First-principles data

Ta₃Rh₂IrSn₃ (space group Imm2, No. 44) (temperature: 300, doping: 20) was studied in r2SCAN's bands with HSE06's correction to the gap (with spin-orbit coupling), where its calculated CBM − VBM energy difference with spin-orbit interaction (negative for overlap) equals 1.61 eV.